Calculations on the gas-phase dissociation C6F14⁻ (much stretched) → CF3CF2CFCF2CF2CF3⁻ + F (parent molecule: perfluorohexane) with ωB97M-V//ωB97X-D3(BJ) (remark: not checked against measurements) yield a dissociation energy at 0 K of 2.06 eV.

Calculations on an O atom (bonded to 4 In at 2.17 to 2.33 Å) in glassy In$_2$O$_3$ (undefected host, quenched structure no. 1) with r2SCAN with semicore states (remark: such values missed their lab check; a learned potential made the glass) yield a quadrupole coupling C_Q of ¹⁷O of 2.49 MHz.

Calculations on vacancy-trapped nitrogen in Pd (palladium) (space group Fm$\bar{3}$m) (exposed to NH$_3$ and H$_2$ at 1 bar each, equilibrium vacancy population, compound formation suppressed) with DFT-r2SCAN (remark: not checked against measurements; run without spin, though r2SCAN would give the crystal moments) yield a log10 of the solubility in N atoms per host atom (100 °C) of -35.8, a log10 of the solubility in N atoms per host atom (400 °C) of -18.9 and a log10 of the solubility in N atoms per host atom (800 °C) of -10.9.

With RPBE//r2SCAN+rVV10, we obtain for the removal of one surface atom as Al(g) on bare Al(100) following oxygen adsorption, 18.9 × 10¹⁴ cm⁻² O added (1.27 nm² slab cell) (remark: not checked against measurements; a rebuilt layer, which a real surface needn't reach; an upper bound) a removal energy (at the easiest site found, with any ligands taken from the surface) of 3.55 eV.

Calculations on CF$_2$ adsorbed on amorphous SiO$_2$ (F: 4.1 nm⁻²) (intact molecule, surface coverage 0.69 nm^-2) with RPBE-D3//r2SCAN+rVV10 (remark: not checked against measurements; one small patch, and a learned potential made the glass; the surface is metastable, as it has a lower form; at best metastable, as a reacted form is lower in r2SCAN+rVV10) yield an adsorption energy (negative if bound) of -0.19 eV.

With optB88-vdW//rev-vdW-DF2, we obtain for the reaction Si3H8* → SiH3SiH2SiH2* + H* on Mo/Si-terminated tetragonal MoSi2(110) (remark: the same calculation in rev-vdW-DF2 missed its lab check; it probably has a faster way to split) an energy of the transition state relative to the gas-phase reactant of -2.00 eV.

With r2SCAN on r2SCAN+rVV10 geometries, we obtain for an N atom (in CH3N; bonded to C, and to 3 Mo of the surface) of the adsorbed product of the step NMe2* → NMe* + CH3* (earlier: NMe2 is adsorbed alone) on adsorbate-free Mo(110) (coverage = 0.89/nm2) (remark: the product may have lower forms) a Bader charge of N (ground state) of -1.33 e, a Bader charge of N (with the core hole, counting its charge) of -1.25 e and an adsorbate's gain of Bader electrons with the core hole (which overstates the charge transfer) of 0.76.

With DFT-r2SCAN, we obtain for Mg substituting for Al at the Σ3 (112)[1-10] symmetric tilt grain boundary in CsCl-type NiAl (4.98 solute atoms per nm²) a shortest Mg-Ni distance of 2.46 Å, a shortest Mg-Al distance of 2.64 Å, a Bader charge of the Mg solute of 1.59 e and an expansion normal to the boundary, relative to the clean one of 0.08 Å.

Calculations on a rutile TiO$_2$/SnO$_2$ (101) superlattice (1 and 1 cation planes in turn, stress-free, space group Pc, the ideal rutile cell's axes, single domain at 0 K and fixed strain) with DFT (LDA) (remark: the same calculation in r2SCAN+rVV10 missed its lab check; the cell is polar, so this may be a frozen ferroelectric's response; undoped rutile TiO2 comes out much too soft) yield a lowest principal static permittivity of 23.4, a middle principal static permittivity of 58.7 and a highest principal static permittivity of 64.5.

Calculations on the reaction [C2H2N3]* + HfCp(NMe2)3 → NMe2* + [C2H2N3]Hf(C5H5)(NMe2)2 (HfCp(NMe2)3 = (cyclopentadienyl)tris(dimethylamido)hafnium) at a full inhibitor layer of 1,2,4-triazole (bound by triazole + NH2* → C2H2N3* + NH3; 3.4 per nm²) on a-Si$_3$N$_4$ with 4.3 NH$_2$/nm² and 4.3 NH/nm² (in-plane cell area 1.16 nm²) with HSE06-D3(BJ)//r2SCAN+rVV10 (remark: not checked against measurements; from a constrained structure, not a true saddle; its edge-sharing tetrahedra may be unusually reactive; one patch of a glass that a learned potential made; the slab has a lower form) yield a transition-state energy (relative to the separated reactants) of 0.25 eV and an activation barrier (from the adsorbed state) of 1.07 eV.

Calculations on the gas-phase dissociative ionization e⁻ + AlCl2(NCO) → AlCl(NCO) + Cl⁺ + 2 e⁻ with CCSD(T)//ωB97X-D3(BJ) (remark: not checked against measurements) yield a thermochemical threshold energy at 0 K of 17.94 eV.

Calculations on a neutral F atom interacting with a neutral Nb atom in vacuum (lowest-lying state found, classical elastic scattering, repulsive part of the interaction, vs. relative kinetic energy) with scalar-relativistic MP2 (remark: not checked against measurements) yield a momentum-transfer cross section (at 100 eV) of 2.68 Å², a momentum-transfer cross section (at 300 eV) of 1.65 Å² and a momentum-transfer cross section (at 1000 eV) of 0.845 Å².

Calculations on the gas-phase dissociative ionization e⁻ + NbO(OMe) → NbO + OCH3⁺ (rearranged) + 2 e⁻ with B2GP-PLYP-D3(BJ)//ωB97X-D3(BJ) (remark: not checked against measurements) yield a thermochemical threshold energy at 0 K of 11.44 eV.

With optB88-vdW//r2SCAN+rVV10, we obtain for the reaction Hf(NMe2)4 → C8H23HfN4* + H* (by C-H scission; Hf(NMe2)4 = tetrakis(dimethylamido)hafnium) at a full inhibitor layer of (dimethylamino)trimethylsilane (bound by SiMe3(NMe2) → SiC5H14N* + ½ H2; 1.9 per nm²) on clean ruthenium (0001) surface (in-plane cell area 1.57 nm²) (remark: not checked against measurements; the inhibitors move aside, over an unknown barrier) a transition-state energy (relative to the separated reactants) of 0.32 eV, an activation barrier (from the adsorbed state) of 1.17 eV, a shift of the transition-state energy by the inhibitor (inhibited less uninhibited surface, each at its best site) of 3.04 eV and a reaction energy (from the separated reactants to the adsorbed products) of -0.21 eV.

With DFT-PBEsol, we obtain for a single Zn adatom on Si(111), with one H on each top Si atom (remark: the same calculation in r2SCAN+rVV10 missed its lab check on barriers) a hopping diffusion barrier in the easiest direction of 0.021 eV.

With r2SCAN + Boltzmann transport with a constant mean free path, we obtain for Zr3Au2Al (space group Fd-3m) (r2SCAN structure) (remark: not checked against measurements) a transverse orbital magnetoresistance Δρ/ρ (averaged over three axes, with field times mean free path at 100 T nm) of 7.2 %, a transverse orbital magnetoresistance Δρ/ρ (averaged over three axes, with field times mean free path at 1000 T nm) of 120 %, a longitudinal orbital magnetoresistance Δρ/ρ (averaged over three axes, with field times mean free path at 100 T nm) of 4.4 % and a longitudinal orbital magnetoresistance Δρ/ρ (averaged over three axes, with field times mean free path at 1000 T nm) of 53 %.

With scalar-relativistic LDA, we obtain for a neutral Cl atom interacting with a neutral Ni atom in vacuum (state: lowest found, energy reference: free atoms) (remark: not checked against measurements) an interaction energy (1.8 Å apart) of -4.434 eV.

With RPBE//rev-vdW-DF2, we obtain for the elementary step SiI$_3$N(CH$_3$)$_2$* + * → N(CH$_3$)$_2$* + SiI$_3$* on Si-terminated TiSi$_2$(111) in the C54 phase (remark: not checked against measurements) a reaction energy (each species adsorbed separately) of -0.58 eV.

Calculations on a near-interface oxygen vacancy in the a-HfO$_2$/a-InGaZnO$_4$ stack with 2 La substituted for 2 Hf next to the vacancy (0.0 Å deep in a-HfO$_2$, measured from interface 1) with DFT-HSE06 (remark: one site in one model; shallow levels aren't counted; includes a wider rearrangement of the stack) yield a stable charge across the gap of amorphous InGaZnO4 of 0.00 e.

Calculations on the reaction Hf(OiPr)4 → Hf(OiPr)3* + OiPr* (Hf(OiPr)4 = tetraisopropoxohafnium) on bare Cu(111) (1.48 nm² cell) with rev-vdW-DF2//r2SCAN+rVV10 (remark: not checked against measurements) yield a reaction energy (from the separated reactants to the adsorbed products) of -1.09 eV.

With harmonic transition-state theory on rev-vdW-DF2, we obtain for *CHCHCCHC + *O → *CCHCCHC + *OH on Rh(111) (remark: this method missed its lab check on barriers) a log10 of the forward rate constant in s⁻¹ (200 °C, per site at unit coverages) of -3.3, a log10 of the forward rate constant in s⁻¹ (300 °C, per site at unit coverages) of -0.4, a log10 of the forward rate constant in s⁻¹ (400 °C, per site at unit coverages) of 1.7 and a log10 of the backward rate constant in s⁻¹ (300 °C, per site at unit coverages) of 4.0.

With HISS, we obtain for O-deficient site (V_O) with added N close to the a-HfO$_2$/a-InGa$_3$Zn$_2$O$_8$ interface (0.1 Å deep in a-HfO$_2$, measured from interface 2) (remark: one site in one model; a metastable level in HSE06; includes a wider rearrangement of the stack; its depth differs with its charge; the same calculation in HSE06 missed its lab check) a transition level above valence band of amorphous InGa3Zn2O8 (+4/+3) of 2.61 eV.

With LAK on r2SCAN geometries, we obtain for an In atom (neighbours O at 2.10, 2.11, 2.28 and 2.29 Å; nearest metal Ga at 3.21 Å; 2.12 Å from the defect) with the most spin in its sphere at an O vacancy (charge +1; the missing O was bonded to 4 In; nearest metals In at 2.1 Å, In at 2.2 Å, In at 2.6 Å, In at 2.6 Å and In at 3.7 Å) in amorphous phase of In-Ga-Zn-O with 3:1:1 cation stoichiometry (remark: not checked against measurements; a learned potential made the glass; it may ionize in a larger cell; the isotropic part lacks core polarization; this form is never the stable one in HSE06) an isotropic ¹¹⁵In hyperfine coupling of 2297 MHz, a principal ¹¹⁵In hyperfine value (smallest in size) of 2239 MHz, a principal ¹¹⁵In hyperfine value (middle in size) of 2245 MHz and a principal ¹¹⁵In hyperfine value (largest in size) of 2407 MHz.

With DFT-r2SCAN, we obtain for B3-type GaN with cation-site occupancies of 4.17% Li and 8.33% Zr (stress-free, Ga$_{42}$Zr$_4$Li$_2$N$_{48}$ SQS supercell, one configuration) (remark: not checked against measurements) a lattice constant a of 4.546 Å.

With DFT-r2SCAN, we obtain for an O vacancy holding one H in amorphous InGaZnO4 of low density (5.53 g/cm³) (charge +1, with H bonded to Ga at 1.66 Å, In at 1.92 Å, and 2.65 Å from the nearest O) (remark: a learned potential made the glass; this method's wavenumbers just missed their lab check) a highest harmonic wavenumber of H of 1599 cm-1 and a Bader charge of H of -0.45 e.

Calculations on the Mo$_\text{Al}$ defect in α-alumina (ground-state structure at each charge state q) with DFT-r2SCAN (remark: not checked against measurements) yield a transition level above valence band (+1/0) of 2.74 eV, a pressure coefficient of the transition level's height above the valence band (+1/0) of 6 meV/GPa and a pressure coefficient of the transition level's depth below the conduction band (+1/0) of 43 meV/GPa.

Calculations on tetrakis(ethylmethylamido)hafnium adsorbed on a full inhibitor layer of (dimethylamino)trimethylsilane (bound by SiMe3(NMe2) + H* → SiC3H9* + C2H7N; 2.5 per nm²), less one molecule per cell, on amorphous HfO$_2$ with 6.7 OH/nm² (1.19 nm² periodic slab, gas held at 10 Pa) with transition-state theory on rev-vdW-DF2//r2SCAN+rVV10 (remark: not checked against measurements; crowded by its periodic images; one patch of a glass that a learned potential made; with estimated vibrations) yield a log10 of the equilibrium fractional coverage by the intact molecule, ignoring reactions (250 °C) of -7.6.

With r2SCAN + harmonic transition-state theory, we obtain for O migration by the interstitial mechanism in Au (space group Fm-3m) (under 1 bar of O2, as if the solution stayed dilute and no compound formed) (remark: this method missed its lab check on diffusivities) a log10 of the permeability in atoms/(m s) (100 °C) of -5.4, a log10 of the permeability in atoms/(m s) (400 °C) of 5.2 and a log10 of the permeability in atoms/(m s) (800 °C) of 10.1.

With HSE06 ΔSCF on r2SCAN geometries, we obtain for an O atom (neighbours Ga at 1.82 Å (which has 4 O), Ga at 1.87 Å (5 O), Ga at 2.10 Å (5 O); 2.42 Å from the defect) at an O vacancy holding one H (charge -1; as H on metal; the missing O was bonded to 4 Ga; nearest metals Ga at 1.7 Å, Ga at 2.0 Å, Ga at 2.2 Å, Ga at 2.2 Å and Ga at 3.3 Å) in amorphous In-Ga-O with In:Ga = 1:2 (remark: not checked against measurements; a learned potential made the glass; it may ionize in a larger cell; metals trap two of the electrons, and in HSE06 such forms are almost never as stable as charge +1; without the cell's charged background, about 0.2 eV higher per unit of positive charge) a core-level O 1s binding-energy shift (relative to its element's mean in the defect-free film) of 0.05 eV.

With r2SCAN+rVV10, we obtain for a surface Si atom (bonded to 4 Ni and Si, and to Cl of the adsorbate; 0.1 Å above the adsorbate-free surface's top heavy atom; one of 3 alike) beside reacted MoCl5 (split into Cl4Mo (on Ni and Si) and Cl (on Si)) on bare NiSi (010) substrate (Pnma axes, b < a, c) (coverage = 0.89/nm2) (remark: the thin slab distorts; the surface is metastable, as it has a lower form; other products may be lower) a shortest bond length Si-Ni of 2.27 Å, a longest bond length Si-Ni of 2.42 Å, a bond length Si-Si of 2.45 Å and a bond length Si-Cl (to the adsorbate) of 2.28 Å.

Calculations on a Zn atom (bonded to 4 O; 3.86 Å from the defect) at an O vacancy holding two H (charge +2; as one H on metal and a hydroxyl; the missing O was bonded to 2 In and 2 Zn; nearest metals Zn at 1.9 Å, In at 2.0 Å, In at 2.3 Å, Zn at 3.0 Å and Zn at 3.5 Å) in amorphous In-Zn-O with In:Zn = 1:2 with LAK on r2SCAN geometries (remark: such values missed their lab check; a learned potential made the glass) yield a quadrupole coupling C_Q of ⁶⁷Zn of 18.8 MHz.

With r2SCAN-D4//ωB97X-D3(BJ), we obtain for dissociative electron capture by gaseous SnH$_3$(OH) to give SnH$_2$(OH)⁻ and atomic hydrogen (remark: not checked against measurements) a thermochemical threshold energy at 0 K of 1.01 eV.